formula & symmetry & case & theory & remark & result \\
\hline
Cu(HSO4)2 & P-1 & - & r2SCAN+U+rVV10 & the magnetic order is undecided & total magnetic moment per atom 0.00 μB/atom \\
Na2AlThHO4 & I4/mcm, #140 & - & GGA-PBEsol & - & incompressibility 96 GPa \\
Rb3Ga5As14 & P23, #195 & - & r2SCAN+rVV10 & - & cell volume per atom 25.0 A^3/atom \\
RbB4CN3 & Cmcm, #63 & - & HSE & - & calculated energy band gap 2.28 eV \\
TiV2C & Cmcm, #63 & - & r²SCAN & - & calculated energy band gap 0.00 eV \\
ScHfN2 & R-3m, #166 & interstitial He atom & r²SCAN & - & binding energy of an extra helium atom to the host lattice -3.68 eV; effective volume of one added helium atom 5.2 Å³; net cell magnetic moment change ΔM for one added He atom 0.00 μ_B \\
Cu2SeBr & R3m, #160 & - & rev-vdW-DF2 & - & cell volume per atom 21.8 A^3/atom \\
Ti5Os4 & P-3m1, #164 & interstitial O atom & r²SCAN & - & binding energy of an extra oxygen atom to the host lattice 2.40 eV; effective volume of one added oxygen atom 8.4 Å³; net cell magnetic moment change ΔM for one added O atom 0.00 μ_B \\
GaAl5Sb2As4 & P-4m2, #115 & - & r2SCAN+rVV10 & - & calculated energy band gap 1.09 eV \\
Ta5Al2C4N4 & P-3m1, #164 & - & r²SCAN & - & heat of formation -0.90 eV/atom \\
TiNiRh2(221) surface & Cmcm, #63 & - & r²SCAN & - & surface energy γ 2.37 J/m^2 \\
KBa15NpW7O40 & Cm & (001) surface & r²SCAN & - & surface energy γ 0.45 J/m^2 \\